## CF₃⁻ formation from gaseous AlH₂(CF₃) by electron-induced ion-pair dissociation, leaving AlH₂⁺
ωB97M-V//ωB97X-D3(BJ) results
remark: not checked against measurements
thermochemical threshold energy at 0 K: 8.65 eV

## a (101) superlattice of rutile TiO2 and SnO2, 1 and 1 cation planes in turn, stress-free, space group Pc, the ideal rutile cell's axes
r2SCAN+rVV10 results
remark: not checked against measurements; the cell is polar, so this may be a frozen ferroelectric's response; undoped rutile TiO2 comes out much too soft
ionic polarization from formal charges: 11.4 μC/cm²

## gas-phase dissociative ionization e⁻ + MoCl3(NCMe)2 → MoCl2(NCMe)2 + Cl⁺ + 2 e⁻, NCMe: acetonitrile
PBE0-D3(BJ)//ωB97X-D3(BJ) results
remark: not checked against measurements
thermochemical threshold energy at 0 K: 16.37 eV

## the gas-phase dissociative electron attachment e⁻ + SiHBrI2 → SiBrI2⁻ + H
PBE0-D3(BJ)//ωB97X-D3(BJ) results
remark: not checked against measurements
thermochemical threshold energy at 0 K: 0.30 eV

## bare monoclinic HfO2(-111), one impact of a neutral 75 eV Ar atom, incident along the normal, aimed at a point 0.1 Å from the highest Hf atom, on a line that passes 1.69 Å from O at the top and 0.10 Å from Hf 0.9 Å below the top, slab at 0 K, at the moment of the greatest force on the projectile
r2SCAN+rVV10 on r2SCAN geometries results
remark: not checked against measurements; the pseudopotentials make the closest collision's repulsion too high; one trajectory, not a mean
potential energy (relative to the slab at rest and the projectile far away): 61.93 eV

## diamond cubic Si [Fd3̄m], N-Sb pair (Nᵢ–Sb_Si), charge +1, spin 1/2, about Cs symmetry, nucleus: Sb with 4 Si at 2.57 to 2.67 Å, part of the defect, 3.32 Å from the atom with the most spin
r2SCAN on HSE06 geometries results
remark: sensitive to the k-mesh; the isotropic part lacks core polarization; in a test radical the isotropic part was over 25% off the all-electron value
isotropic ¹²¹Sb hyperfine coupling a: 734 MHz
axial ¹²¹Sb hyperfine coupling b (A∥ = a + 2b): -37.1 MHz

## dissociation of adsorbed SiFI₂ into SiFI* and I* on Si-terminated NbSi₂(101̄2)
harmonic transition-state theory on r2SCAN+rVV10//rev-vdW-DF2 results
remark: the same calculation in rev-vdW-DF2 missed its lab check on barriers; the saddle has no imaginary mode on a rigid slab; the barrier may be too low, as DFT didn't follow the whole path
log10 of the forward rate constant in s⁻¹ (200 °C): 12.3
log10 of the forward rate constant in s⁻¹ (300 °C): 12.3
log10 of the forward rate constant in s⁻¹ (400 °C): 12.3
log10 of the backward rate constant in s⁻¹ (300 °C, per site at unit coverages): 7.2

## amorphous SiO2 with 1.4 free OH per nm², one impact of a neutral 25 eV Ar atom, incident along the normal, aimed at a point 0.1 Å from the middle of the widest gap between the top atoms, on a line that passes 0.78 Å from O 3.4 Å below the top and 1.48 Å from Si 3.7 Å below the top, slab at 0 K, depths below the host's highest atom, negative above it
r2SCAN molecular dynamics results
remark: one trajectory, not a mean; a learned potential made the glass
distance from the projectile to its nearest atom (at 1.2 fs): 3.34 Å
distance from the projectile to its nearest atom (at 7.1 fs): 2.96 Å
distance from the projectile to its nearest atom (at 13 fs): 2.69 Å
distance from the projectile to its nearest atom (at 19.1 fs): 2.17 Å
distance from the projectile to its nearest atom (at 25.6 fs): 1.77 Å
distance from the projectile to its nearest atom (at 27.1 fs): 1.76 Å